Calculated properties

fluorinated (001) surface of monoclinic HfO2 with a bridging F coverage of 7.6 nm⁻², N atom (bonded to N, and to Hf of the surface) of intact adsorbed N2, surface coverage 0.95 nm⁻² | r²SCAN ΔSCF on r²SCAN+rVV10 geometries (remark: its lab check passed, but had no case like this; one of several forms of this termination; the surface is metastable, as it has a lower form; less sure, as electrons probably drifted into a level that the hole pulls down) | binding energy E_b of the nitrogen 1s level with respect to the vacuum level of the surface without adsorbates (calibrated to one measured line) 409.02 eV
WS2, recoiling W atom, 2H, 6-fold S-coordinated PKA, 150 atoms, T = 0 K, r2SCAN+rVV10 lattice constants, PKA direction [-1 0.73 0.27 -0.02] at 55° to a bond, impact parameter 0.8 Å on the W atom 3.1 Å ahead, one run, E_PKA = 51.4 eV | r²SCAN molecular dynamics | instantaneous KE of the primary recoil (t = 96 fs) 0.81 eV | instantaneous KE of the primary recoil (t = 141.28 fs) 0.44 eV | instantaneous KE of the primary recoil (t = 210.53 fs) 2.28 eV | instantaneous KE of the primary recoil (t = 313.32 fs) 0.30 eV | instantaneous KE of the primary recoil (t = 473.98 fs) 1.42 eV | instantaneous KE of the primary recoil (t = 703.78 fs) 0.64 eV